Computed values

PBEsol run on FeGaO₄ (space group No. 109) finished: E_f = -1.38 eV/atom
MS1 run on CrGe₂F₆ (space group No. 2) (remark: doubtful: it includes the strain energy of another functional's geometry) finished: E_f = -2.13 eV/atom
PBEsol run on Nd₂Ru₂Al₂C (space group No. 12) finished: E_f = -0.41 eV/atom
r²SCAN run on Sc₄BiSe₃ (space group No. 13) finished: E_f = -1.55 eV/atom